Computed values

Calculations on BiH6KMg [P3m1, trigonal] with DFT (PBEsol) yield a hole mass (harmonic mean over directions) of 0.940 m_e.

With r²SCAN+D3(BJ), we obtain for CdSnO2 [P4/nmm] (at 0.5 GPa) a hole mass (harmonic mean over directions) of 0.626 m_e.

With optB86b-vdW, we obtain for C8HfSi7 [Pm, monoclinic] a hole mass (harmonic mean over directions) of 1.294 m_e.

Calculations on BiHfLiO6Sr [F-43m, cubic] with DFT (PBEsol) (remark: doubtful) yield a hole mass (harmonic mean over directions) of 1.401 m_e.

With DFT (PBE), we obtain for GaO6Sc3 [R3, rhombohedral] (lattice parameters set to In3GaO6 values) a hole mass (harmonic mean over directions) of 1.162 m_e.

With DFT (PBEsol), we obtain for C2SiTi [P6_3mc, hexagonal] a hole mass (harmonic mean over directions) of 0.744 m_e.

Calculations on Cd2ZnS2Se [P3m1] with DFT (PBEsol) yield a hole mass (harmonic mean over directions) of 0.288 m_e.

Calculations on Ba3ZrTi2O9 [Pmm2] (-2.4% uniaxial strain along [010]) with DFT (PBEsol) (remark: doubtful) yield a hole mass (harmonic mean over directions) of 1.314 m_e.